We ran DFT-PBEsol on interfacial diffusion of S at the Rh(111)/α-quartz SiO2(0001) coincidence interface with O termination (matched at 13:4 surface cells, rotated by 13.9°, SiO2 strained by -1.5% and -1.5%) (remark: the same calculation in r2SCAN missed its lab check; an idealized interface) and found that its Em of the S–vacancy complex on Rh sites, ∥ [-101] is 2.35 eV, its Em of the S–vacancy complex on Rh sites, ∥ [1-21] is 2.35 eV, its Em^[-101] (S interstitial/interstitialcy) is 1.12 eV and its Em^[1-21] (S interstitial/interstitialcy) is 1.12 eV.